First-principles data

Calculations on gaseous SiF3(OtBu) (name: (tert-butoxy)trifluorosilane) with binary-encounter-Bethe (BEB) theory on Hartree-Fock orbitals with an ωB97M-V threshold (remark: not checked against measurements) yield an electron-impact ionisation rate coefficient for Maxwellian electrons at kT = 2 eV of 9.2e-17 m³/s, an electron-impact ionisation rate coefficient for Maxwellian electrons at kT = 3 eV of 1.1e-15 m³/s, an electron-impact ionisation rate coefficient for Maxwellian electrons at kT = 5 eV of 1.1e-14 m³/s and an electron-impact ionisation rate coefficient for Maxwellian electrons at kT = 10 eV of 7.6e-14 m³/s.
Calculations on the gas-phase reaction AlCl3(py) → AlCl3 + pyridine (py: pyridine) with PBE0-D3(BJ) yield an Al-N bond length to the leaving ligand in the reactant of 1.979 Å, an overall Wiberg-Mayer bond order between the leaving ligand and the rest of the complex of 0.43, a relaxed force constant (1/compliance constant) of the scissile bond of 159 N/m, an atoms-in-molecules (AIM) charge on the leaving ligand in the reactant of 0.04 e and an electronic bond dissociation energy without fragment relaxation of 221 kJ mol⁻¹.
With HSE06 on r2SCAN+rVV10 geometries, we obtain for a free-standing (011) film of 8 cation layers cut from polar orthorhombic (Pca21) HfO2 (polar axis c, with 1 × (O replaced by N on the positive face and H⁺ added on the negative face) per 37 Å² cell) (remark: not checked against measurements) a surface energy per unit area (mean of both faces, relative to the crystal and free NH3 and H2O at 0 K) of 1.79 J m-2, an energy above the monoclinic bulk (space group P21/c), with NH3 and H2O referenced to the free molecules at 0 K of 592.5 meV per cation and a polymorph energy of the bulk from which the slab was cut, measured from the monoclinic (P21/c) bulk of 72.4 meV per cation.
Calculations on an O atom (bonded to 3 In and 1 Zn; 3.85 Å from the defect) at an O vacancy holding one H (charge -1; as H on metal; the missing O was bonded to 4 In; nearest metals In at 1.7 Å, In at 1.9 Å, In at 2.2 Å, In at 3.1 Å and In at 3.7 Å) in amorphous In-Ga-Zn oxide (In:Ga:Zn = 10:1:1) with r²SCAN (remark: such values missed their lab check; a learned potential made the glass; it may ionize in a larger cell; metals trap two of the electrons, and in HSE06 such forms are almost never as stable as charge +1) yield a ¹⁷O quadrupole coupling constant (C_Q) of -2.87 MHz and a ηQ of 0.06.
Calculations on gaseous In(NMe3)⁻ (triplet, anion of: (trimethylamine)indium) with ωB97X-D3(BJ) (remark: more diffuse functions might bind the anion more; the ion is at best metastable) yield a zero-point energy EZP of 3.313 eV.
Calculations on interstitial F at the (211) twin boundary in θ-CuAl2 (one solute atom per 0.74 nm²) with RPBE (remark: not checked against measurements) yield a Rice-Wang embrittlement energy per solute atom, signed negative for embrittlers and positive for cohesion enhancers, solute not redistributed after cleavage of -1.05 eV.
Calculations on the abstraction reaction WOF4 + CH3 → WOF3 + CH3F in the gas phase with ωB97M-V//ωB97X-D3(BJ) yield an Eckart tunneling correction factor for the highest transition state at 100 °C of 2.2, an Eckart tunneling correction factor for the highest transition state at 200 °C of 1.6, an Eckart tunneling correction factor for the highest transition state at 300 °C of 1.4 and an Eckart tunneling correction factor for the highest transition state at 400 °C of 1.3.
With ωB97M-V with measured sublimation enthalpies, we obtain for the reaction 1/2 [IrCl3]2(g) + 1/2 B2H6(g) → Ir(s) + BCl3(g) + 3/2 H2(g) (remark: this method missed its lab check) an enthalpy of reaction at 298 K of -3.92 eV.
With optB88-vdW//rev-vdW-DF2, we obtain for Al(CH2CHCH2)Cl2 adsorbed on Al/Ir-terminated IrAl(110) (remark: the same calculation in rev-vdW-DF2 missed its lab check) an adsorption energy, with more negative values meaning stronger binding of -2.77 eV and a reaction energy to form it from solid aluminum and gaseous CH4, HCl and H2 of -1.81 eV.
With DD-r2SCAN, we obtain for Bi on Si's site in α-quartz SiO2 (P3221) (net spin 1 μB at charge 0 and 0 μB at charge -1) a mass-weighted lattice relaxation ΔQ between the 0 and -1 charge states of 14.98 amu^½ Å and a maximum displacement of any atom between the q = 0 and q = -1 geometries of 1.69 Å.
With r2SCAN+rVV10 with HSE06 band edges, we obtain for substitutional Si on the Se site (SiSe) in 2H-WSe2 (with the pure elements as reservoirs) (remark: not checked against measurements) a midgap formation energy of 2.87 eV and an equilibrium charge state for a mid-gap Fermi level of -1 e.
With PBEsol on r2SCAN geometries, we obtain for the mean line of the regular O atoms 3 to 5.5 Å from the metal in the monoclinic HfO2(001) in a stack of monoclinic-phase HfO2(001) capacitor with TaC(001) electrodes (remark: one small model of the interface) a site-to-site standard deviation of the initial-state O 1s binding energy shift of 0.29 eV.
With rev-vdW-DF2//PBE0-D3(BJ), we obtain for the gas-phase reaction AlH2(CH3O) → AlH3 + HCHO (remark: the same calculation in ωB97M-V missed its lab check) a reaction enthalpy ΔrH at T = 298 K of 215.9 kJ mol⁻¹.
Calculations on an interstitial C atom complexed with an interstitial F atom (C_i–F_i) in diamond cubic Si (Fd-3m) (charge 0, spin 1/2, about Cs symmetry, nucleus: Si with 4 Si at 2.30 to 2.37 Å, 3.4 Å from the atom with the most spin, mean of 2 alike) with DD-PBE0 on HSE06 geometries (remark: sensitive to the k-mesh; the isotropic part lacks core polarization) yield an isotropic part of the ²⁹Si hyperfine tensor of -38.3 MHz and a silicon-29 dipolar hyperfine coupling constant (A∥ − A_iso)/2 of -6.15 MHz.
With r2SCAN+rVV10, we obtain for parallel-stacked bilayer H-MoTe2 sliding from AbA BcB to AbA CaC (at +2% biaxial strain, sites lettered from the bottom, anions in capitals) (remark: not checked against measurements) a strained lattice constant a (fixed at the isolated layer's value at this strain) of 3.607 Å, a change in the electrostatic potential discontinuity, top-side minus bottom-side vacuum of 122.3 mV, a switchable 2D polarisation (half the magnitude of the change in vertical dipole per unit area) of 0.541 pC/m, an Eb of 20.73 meV Å⁻², an energy barrier for interlayer sliding of 20.56 meV per unit cell and a sliding energy barrier per unit area of 1.824 meV Å⁻².
Calculations on the SiON wet-etch step in which H3PO4 cleaves the Si-O bond of the model cluster Si(NHSiH3)2(OH)-OSiH3 in water (3 further explicit waters, etchant at 1 mol/L, an alternative to the lowest path found, associative path) with LC-ωPBE-D3(BJ)/SMD//B3LYP-D4 (remark: this method missed its lab check) yield a ΔG‡(25 °C, largest rise from reactants or any earlier minimum) of 69.8 kJ mol⁻¹.
With r²SCAN, we obtain for the N dopant at the O site of amorphous In-Ga-O with cation ratio In:Ga = 2:1 (at an O site originally bonded to Ga at 1.86 Å, Ga at 1.94 Å, In at 2.26 Å) (remark: a learned potential made the glass; not checked against measurements, and a related check on crystals missed; the RPA puts such levels lower in energy; one site in one model) a (1+/1-) CTL below the CBM of 0.36 eV.
With CCSD(T)//ωB97X-D3(BJ), we obtain for the reaction GaBr2I(g) → GaBrI(g) + Br(g) (remark: not checked against measurements) a bond dissociation energy (BDE) at 0 K of 3.47 eV.
With rev-vdW-DF2//r2SCAN+rVV10, we obtain for the reaction NH2* + BuCCH → C6H9* + NH3 (BuCCH = 1-hexyne) on a-Si3N4 with 4.3 NH2/nm² and 4.3 NH/nm² (1.16 nm² cell) (remark: not checked against measurements; its edge-sharing tetrahedra may be unusually reactive; one patch of a glass that a learned potential made; the slab has a lower form) a ΔEr for forming the adsorbed products from the non-interacting reactants of -0.32 eV, a ΔE, separated reactants → separated products of 0.00 eV and a by-product desorption energy of 0.32 eV.
Calculations on an O atom (neighbours Ga at 1.85 Å (which has 4 O), Zn at 1.89 Å (3 O), Zn at 1.98 Å (4 O); 3.93 Å from the defect) at an O vacancy (charge +2; the missing O was bonded to 2 Ga and 1 Zn; nearest metals Zn at 1.8 Å, Ga at 2.2 Å, Ga at 2.3 Å, Zn at 2.9 Å and Zn at 3.4 Å) in amorphous InGaZnO4 (a-InGaZnO4) (1 eV broadening, energy scale calibrated to ZnO's measured peak) with r2SCAN with a full core hole (remark: not checked against measurements; a learned potential made the glass) yield a cross section at the 1st of 3 maxima in the O K-edge NEXAFS spectrum of 0.74 Mb, a maximum cross-section σ_max of O K-edge absorption peak 2 of 3 of 1.14 Mb and an O K-edge absorption cross section at the 3rd of 3 peaks of 0.46 Mb.
With LAK on r2SCAN geometries, we obtain for an O atom (bonded to 3 In and 1 Ga; 3.87 Å from the defect) at an O vacancy holding two H (charge 0; as two H on metals; the missing O was bonded to 1 In and 2 Ga; nearest metals Ga at 1.9 Å, Ga at 2.0 Å, In at 2.3 Å, In at 3.2 Å and Ga at 3.2 Å) in amorphous In-Ga-O with In:Ga = 3:1 (remark: such values missed their lab check; a learned potential made the glass) a ¹⁷O quadrupole coupling constant (C_Q) of -2.06 MHz.
Calculations on ZrO2 (polar orthorhombic Pca2₁) doped with Ni on 6.25% of the cation sublattice and charge-balanced by vacancies on 3.12% of O sites (stress-free, one quasi-random Zr30Ni2O62 cell) with r2SCAN+rVV10 yield a mass density ρ of 5.905 g/cm^3 and an effective polar phonon frequency of 286 cm^-1.
Calculations on self-trapped holes (a peroxide at charge +2) in amorphous In-Ga oxide (In:Ga = 1:2) (on atoms within a few Å of an O site at the top of the valence band, originally bonded to Ga at 1.81 Å, Ga at 1.86 Å, Fermi level at the conduction band minimum, against the perfect film) with HSE06 (relaxed in HSE06) (remark: a learned potential made the glass; not checked against measurements, and a related check on crystals missed; one site in one model) yield a formation energy at charge +2 of 3.74 eV and a formation energy at charge +1 of 2.11 eV.
Calculations on an additional ruthenium atom in the amorphous Si3N4 matrix (Fermi level at mid-gap) with r²SCAN (remark: not checked against measurements; a learned potential made the glass; the guest binds to a flaw of the glass in some cells) yield a most stable charge state of 0.00 e.